Computed values

At the HSE06 level, the boron–beryllium complex (B_Al–Be_Al) in w-AlN (charge-state-specific ground-state geometry) (remark: not checked against measurements) shows a lowest principal elastic dipole moment at charge 0 (positive sign: defect expands the lattice) of -17.9 eV, an intermediate eigenvalue of the elastic dipole tensor in charge state 0 (positive for lattice expansion) of -16.2 eV and a largest principal value of the elastic dipole tensor in charge state 0 (positive for lattice expansion) of -10.9 eV. According to HSE06, Si substituting for Al near the a-Al₂O₃/a-SiO₂ interface (4-coordinated site (all O) in amorphous Al₂O₃, 0.1 Å away from interface 2) (remark: one site in one model; shallow levels aren't counted; includes a wider rearrangement of the stack) has a lowest-formation-energy charge state with the Fermi level at the valence band edge of amorphous Al₂O₃ of 1 e and a charge state of lowest formation energy at the conduction band minimum of amorphous Al₂O₃ of -1 e. According to rev-vdW-DF2//r2SCAN+rVV10, the reaction O-Zr(C5H5)(NMe2)2* + H2O2 → O-Zr(C5H5)(NMe2)(OOH)* + HNMe2 (co-reactant's ligand exchange; following O-H* + ZrCp(NMe2)3 → O-Zr(C5H5)(NMe2)2* + HNMe2; the grafted Zr is bonded to one O of the surface) on SiO₂(101) (α-cristobalite, 4.9 single silanols/nm²) (computational cell spanning 1.63 nm^2) (remark: not checked against measurements) has a binding energy of the reactant to the surface (negative if bound) of -0.38 eV, a ΔE from infinitely separated reactants to infinitely separated products of -0.69 eV, an E(separated products) − E(separated reactants) at the best site found of -0.95 eV, a relative energy of the adsorbed product state before desorption (separated reactants = 0) of -1.24 eV and a gaseous product desorption energy of 0.55 eV. At the r2SCAN level, an In atom (neighbours O at 2.08, 2.10, 2.17, 2.18, 2.26 and 2.27 Å; nearest metal Zn at 3.01 Å; 2.6 Å from the defect) at interstitial H (charge +1; as a hydroxyl; nearest metals In at 2.6 Å, In at 2.6 Å, Zn at 2.7 Å, In at 2.8 Å and In at 3.3 Å) in amorphous In-Ga-Zn oxide (In:Ga:Zn = 10:1:1) (remark: such values missed their lab check, which had only other elements; a learned potential made the glass) shows a ¹¹⁵In NQCC (C_Q) of -207 MHz and an EFG tensor asymmetry of 0.42. At the r2SCAN level, H interstitial near the polar-face interfaces of SiO₂ on 4H-SiC, model 3 (5.0 Å into the amorphous SiO₂ from interface 1, the Si face, (0001), of 4H-SiC against SiO₂, bonded to 1 O at charge +1, bonded to 1 Si at charge -1) (remark: one site in one model; the same calculation in HSE06 missed its lab check) shows a defect effective U parameter centered on charge state 0 of -1.12 eV. According to B3LYP-D4/C-PCM, the intermediate in the aqueous cleavage of the Ga-O bond of Ga(OH)2(H2O)-OGa(OH)2(H2O) (a cluster model of Ga2O3) by HO2⁻ (keeping its O-O bond) (3 further explicit waters, etchant at 1 mol/L, a path on which the metal first binds the new group; at this point: with the bond whole and a new group other than water on the metal) has a d(Ga–O) for the bond to the leaving group of 1.902 Å. According to CCSD(T)//ωB97X-D3(BJ), the gas-phase dissociative ionization e⁻ + As(OEt)3 → As(OEt)2 + OEt⁺ (rearranged) + 2 e⁻ (remark: not checked against measurements) has a thermodynamic threshold energy at 0 K of 9.75 eV. At the RPBE level, a Si dangling bond (backed by two Si and one O) near the interface of SiO2 on Si(001) under 1.5% biaxial compression (0.7 Å into the Si from interface 2, total charge 0, reaction: Si• + H2 → Si-H + H) (remark: one path at one site in one model; the same calculation in HSE06 missed its lab check) shows a reaction energy from isolated reactants to isolated products of 1.48 eV. At the RPBE on r2SCAN geometries level, vacancy-mediated scandium diffusion in cubic AlOs [Pm3̄m] (substitutional on the Al site, paired with V_Al) (remark: not checked against measurements; an upper bound; activation energies built on it missed their lab check) shows an Em (3D) of 3.75 eV and an energy of the highest solute–vacancy exchange transition state above the lowest-energy solute–vacancy pair of 3.62 eV. At the binary-encounter-Bethe (BEB) theory on G0W0 levels//ωB97X-D3(BJ) level, gaseous PhSH (name: benzenethiol) (remark: this method missed its lab check) shows a maximum total electron-impact ionization cross section of 18.1 Å². According to r2SCAN-D4/SMD//B3LYP-D4, the oxidation of the Si–Ge bond in SiH(OH)₂-GeH₃ (a cluster model of SiGe) by aqueous H₂O₂ in the presence of HF (3 additional explicit water molecules, 1 M preassociated etchant, stepwise oxidation) (remark: this method missed its lab check) has a ΔG(separated reactants → reactant complex) at 25 °C of 5.8 kJ mol⁻¹, a Gibbs free energy of the first transition state (Si-O bond formation and H transfer) relative to the separated reactants at 25 °C of 51.7 kJ mol⁻¹, a Gibbs free energy of the first intermediate (adduct) relative to the separated reactants at 25 °C of 53.5 kJ mol⁻¹, a TS2 free energy referenced to the free reactants (H-transfer step, T = 25 °C) of 50.4 kJ mol⁻¹, a relative free energy at 25 °C of the adduct formed as the second intermediate, with the sum of the isolated reactants set to zero of 40.2 kJ mol⁻¹ and a ΔG of TS3 relative to separated reactants (Ge–O formation, Si–Ge and O–O scission, H transfer, 25 °C) of 38.0 kJ mol⁻¹. According to r2SCAN, a Zn atom (bonded to 4 O; 2.97 Å from the defect) at interstitial H (charge -1; as H on metal; nearest metals Zn at 1.6 Å, Zn at 1.7 Å, Zn at 2.7 Å, Zn at 2.9 Å and Zn at 3.0 Å) in amorphous gallium zinc oxide with an atomic Ga:Zn ratio of 1:5 (remark: not checked against measurements; a learned potential made the glass; usually not the lowest form at this charge; includes a lasting rearrangement of the glass; without the cell's charged background, about 0.2 eV higher per unit of positive charge; with the core hole its sign may differ) has a Zn 1s binding energy shift in the initial-state approximation, relative to the Zn mean in the pristine film of -0.15 eV and an initial-state ΔBE(Zn 1s) vs. the same atom without the defect of 0.03 eV. According to HSE06 on r2SCAN+rVV10 geometries, antipolar orthorhombic Pbca ZrO₂ with a lutetium cation fraction of 6.25% and a compensating oxygen-vacancy concentration of 1.56% of O sites (epitaxial constraint: polar phase (111), biaxial strain 0%, orientation of lowest energy for this phase, 1 SQS, Zr₃₀Lu₂O₆₃) (remark: not checked against measurements) has a calculated energy gap (counting any defect levels) of 4.9 eV. According to r2SCAN+rVV10, the reaction Si-N + HCl → Si-Cl + H-N of one molecule with one Si-N bond in hydrogenated amorphous silicon carbonitride (SiCN:H) with 21% H (modelled as Si46N32C26H28) (at one 1.79 Å bond picked for a low product, with the attacked Si bonded to 1 H and 3 N, and the leaving N to 3 Si at angles of 89° and 120° to the bond) (remark: this method missed its lab check on reaction energies; the glass is a bond-switching model; this glass's gap and easiest reactions may be those of defects) has a change in Gibbs free energy on reaction at 1 bar per gaseous species and 25 °C of -0.89 eV, a change in Gibbs free energy on reaction at 1 bar per gaseous species and 400 °C of -0.30 eV and a change in Gibbs free energy on reaction at 1 bar per gaseous species and 900 °C of 0.46 eV. At the r2SCAN+rVV10 level, the etch step (*Si)GeH3 + H(g) → *Si• + GeH4(g) (H• breaking the last Ge-Si back bond, from the Ge side; once the site has reacted with 2 H2) on Si0.5Ge0.5(100)-(2×1), with one H on each dimer atom (at a site with one Ge that starts bonded to H at 1.53, H at 1.53, H at 1.54 and Si at 2.40 Å, whose 2.40 Å bond breaks, 1.22 nm² cell) (remark: this method missed its lab check on barriers; no saddle was found; one random arrangement of the alloy; semilocal DFT tends to lower or remove radicals' barriers) shows a ΔE‡ relative to the initial state of the path of 0.00 eV and an overall activation energy (maximum energy rise from any state to any later state, desorption included) of 0.25 eV. According to LAK on r2SCAN geometries, an In atom (neighbours O at 2.09, 2.10, 2.18, 2.26 and 2.27 Å; nearest metal Ga at 3.04 Å; 3.14 Å from the defect) at an O vacancy (charge +1; the missing O was bonded to 3 Ga; nearest metals Ga at 1.6 Å, Ga at 1.8 Å, Ga at 2.1 Å, In at 3.1 Å and Ga at 3.6 Å) in amorphous In-Ga oxide (In:Ga = 1:2) (remark: not checked against measurements; a learned potential made the glass; it may ionize in a larger cell; the isotropic part lacks core polarization; this form is never the stable one in HSE06) has an isotropic part of the ¹¹⁵In hyperfine tensor of 87.0 MHz, a ¹¹⁵In hyperfine coupling tensor principal component (smallest in magnitude) of 85.0 MHz, a principal value of A(¹¹⁵In) with the second-largest magnitude of 85.0 MHz and an A_max(¹¹⁵In) (hyperfine principal value of largest magnitude) of 90.0 MHz. At the DD-PBE0 on HSE06 geometries level, Al on Ge's site next to P on Ge's site in alpha-quartz GeO2 [P3121] (charge +1, spin 1/2, about C1 symmetry, nucleus: Al with 4 O at 1.69 to 1.85 Å, part of the defect, 1.85 Å from the atom with the most spin) (remark: HSE06, which gave the structure, may spread the hole too far; the sign means little, as η is near 1) shows a ²⁷Al quadrupolar coupling constant of -13.9 MHz. According to optB88-vdW//rev-vdW-DF2, the reaction MoCp2Cl2* → Mo(cyclo[CCHCHCHCH])CpCl2* + H* on Mo(110) precovered with 1.7 (Cp) per nm² (periodic surface cell of 1.75 square nanometres) (remark: the same calculation in rev-vdW-DF2 missed its lab check on clean surfaces' barriers; an adsorbed state may be short-lived; the barrier may be too low, as DFT didn't follow the whole path) has an activation energy from the adsorbed reactant of 0.35 eV. According to r2SCAN + T-matrix and Boltzmann transport, lanthanum substituting for carbon (La_C) in 4H-CSi (4H, h-site C, charge +2, 1 unpaired electron, La off-site, no free-carrier scattering, direction-averaged) (remark: this method missed its lab check on dopants that give free carriers; the defect's scattering is probably a little low; leaves out scattering by the defect's spin or reorientation; rough, as it's largely extrapolated to long waves) has a lattice thermal conductivity κL (300 K, 1e21 defects/cm³) of 35.4 W/mK. At the LAK on r2SCAN geometries level, a Ga atom (neighbours O at 1.89, 1.91, 1.93, 1.99 and 2.09 Å; nearest metal Ga at 2.94 Å; 4.52 Å from the defect) at an O vacancy holding one H (charge 0; as H on metal; the missing O was bonded to 3 Ga; nearest metals Ga at 1.8 Å, Ga at 2.1 Å, Ga at 2.1 Å, In at 3.2 Å and Ga at 3.4 Å) in amorphous indium gallium oxide with an atomic In:Ga ratio of 1:5 (remark: a learned potential made the glass; it may ionize in a larger cell; this form is never the stable one in HSE06) shows a s-orbital spin population in the atom's PAW sphere of 0.006 electrons, a p spin population ρp inside the atom's PAW sphere of 0.005 electrons and a nd↑ − nd↓ in the atom's PAW sphere of 0.001 electrons. According to rev-vdW-DF2, a substitutional As impurity at a lattice site 2.3 Å beneath the (101̄1) surface of Ru has a z(As) − z(top atoms of clean surface) of -2.27 Å, an off-site displacement of As of 0.03 Å, a minimum As–Ru interatomic distance of 2.60 Å, a Bader charge on As of 0.05 e and a maximum host-atom displacement Δr_max of 0.06 Å. At the harmonic transition-state theory on optB88-vdW//rev-vdW-DF2 level, the reaction Pt(Cp)* + H* → Pt* + CpH* on Pt(111) (remark: the same calculation in rev-vdW-DF2 missed its lab check on barriers; the saddle is only one stage's, and another may be higher; DFT didn't follow the whole path) shows a log10 k_fwd (s⁻¹ per site, unit coverages) at 200 °C of 2.1, a log10 k_fwd (s⁻¹ per site, unit coverages) at 300 °C of 4.0, a log10 k_fwd (s⁻¹ per site, unit coverages) at 400 °C of 5.3 and a common logarithm of the rate constant of the back reaction in s⁻¹ per site, at 300 °C and unit coverages of 8.5. At the PW6B95-D3(BJ)//ωB97X-D3(BJ) level, the gas-phase protolysis Al(CH3CH(CH3)O)(CH3)2 + CH3OH → Al(CH3CH(CH3)O)(CH3O)(CH3) + CH4 (remark: the same calculation in ωB97M-V missed its lab check on activation energies) shows an enthalpy of activation at 298 K (singlet pathway, from separated reactants) of -13.6 kJ mol⁻¹. According to PBEsol, the band of the wag of NH2 bonded to two Hf (mixed with the Mo-O stretch of O bonded to Hf and Mo; one mode per cell) at the reacting site after the step N-H* + MoO2Cl2 → N-MoO2Cl* + HCl on aminated monoclinic HfO2(001), with 3.8 bridging NH2 and 3.8 bridging OH per nm² (1.1 nm² cell) (remark: not checked against measurements; the product may have lower forms; rough, from few k-points) has a sum of the two in-plane components of the infrared intensity per cell of 390 km/mol. At the HSE06 on r2SCAN geometries level, a Zn atom (bonded to 4 O; 2.40 Å from the defect) at interstitial H (charge +1; as a hydroxyl; nearest metals Zn at 2.4 Å, Zn at 2.4 Å, Zn at 2.7 Å, In at 2.8 Å and Ga at 2.9 Å) in low-density a-InGaZnO₄ model with ρ = 5.24 g·cm⁻³ (remark: such values missed their lab check; a learned potential made the glass; includes a lasting rearrangement of the glass; the sign means little, as η is near 1) shows an electric quadrupole interaction constant C_Q(⁶⁷Zn) of 26.5 MHz. According to PBEsol ΔSCF on r2SCAN+rVV10 geometries, an N atom (in C4H13N2Si; bonded to 2 C and Si) of the adsorbed product of the step O-H* + SiH(NMe2)3 → O-SiH(NMe2)2* + HNMe2 on hydroxylated monoclinic ZrO2(-111), with 4.5 bridging OH per nm² (coverage 0.75 per nm²) (remark: its lab check passed, but had no case like this; the product may have lower forms) has a N 1s binding energy (referenced to the vacuum level of the adsorbate-free surface, calibrated to one measured line) of 403.69 eV. At the r2SCAN with semicore states level, an O atom (bonded to 1 In, 2 Ga and 1 Zn at 1.85 to 2.33 Å) in amorphous oxide with a metal composition of In:Ga:Zn = 2:3:1 (pristine structure from quench run 4) (remark: such values missed their lab check; a learned potential made the glass) shows a ¹⁷O C_Q of 2.60 MHz. According to PBEsol, a silicon adatom on copper (110) (remark: the same calculation in r2SCAN+rVV10 missed its lab check on barriers) has a lowest hopping diffusion barrier of 0.332 eV, a hopping barrier in the direction with the second-lowest diffusion barrier of 1.640 eV and a barrier for replacement of a surface-layer atom by the adatom (exchange process) of 0.321 eV. At the rev-vdW-DF2 level, adsorbed AlI on IrAl(110) (mixed Al/Ir termination, Cl precoverage 7.8 nm⁻²) (periodic surface cell of 1.02 square nanometres) (remark: the layer rearranges into a higher form than its reference, and a lower one may exist) shows a closest Al(ads)–Ir(surf) contact of 2.47 Å and an intra-adsorbate Al–I bond length of 2.53 Å. According to PBEsol, the band of the N-C stretch of CH2 bonded to C and N (mixed with the N-C stretch of CH3 bonded to N; the higher in wavenumber of 2 such; one mode per cell) at the reacting site after the step Ge-H* + Hf(NEtMe)4 → Ge-NEtMe* + HfH(NEtMe)3 on Ge(100)-(2×1), with one H on each dimer atom (1.3 nm² cell) (remark: not checked against measurements; the product may have lower forms; rough, from few k-points) has a sum of the two in-plane components of the infrared intensity per cell of 180 km/mol. At the r2SCAN with a full core hole level, an O atom (neighbours Zn at 1.95 Å (which has 4 O), Zn at 2.03 Å (4 O), Zn at 2.16 Å (4 O), In at 2.25 Å (6 O)) in amorphous indium zinc oxide with an atomic In:Zn ratio of 1:5 (defect-free, melt-quenched sample 3, broadened by 1 eV, energy scale aligned to the experimental peak of ZnO) (remark: not checked against measurements; a learned potential made the glass) shows an O K-edge absorption cross section at the 1st of 3 peaks of 1.13 Mb, an O K-edge XANES peak height (absolute cross section, 2nd of 3 peaks) of 0.94 Mb and a maximum cross-section of the 3rd of 3 peaks in the O K-edge absorption spectrum of 0.42 Mb. At the r2SCAN with a full core hole level, an O atom (neighbours Ga at 1.88 Å (which has 4 O), Ga at 1.95 Å (3 O), Zn at 2.01 Å (5 O), In at 2.32 Å (5 O); 2.52 Å from the defect) at an O vacancy (charge 0; the missing O was bonded to 2 In, 1 Ga and 1 Zn; nearest metals Zn at 1.5 Å, Ga at 1.7 Å, In at 2.2 Å, In at 2.7 Å and In at 3.2 Å) in amorphous oxide with a metal composition of In:Ga:Zn = 3:2:1 (spectral broadening 1 eV, measured ZnO peak used as the energy calibration standard) (remark: such values missed their lab check; a learned potential made the glass) shows an oxygen K-edge photoabsorption onset (defined by σ reaching 0.25 Mb) of 531.96 eV, a normalized first moment of the O K-edge XAS spectrum over 528–548 eV of 538.62 eV, an energy position of peak 1 of 2 in the O K-edge X-ray absorption near-edge structure of 535.8 eV and an O K-edge absorption peak energy (2nd of 2 peaks) of 540.2 eV.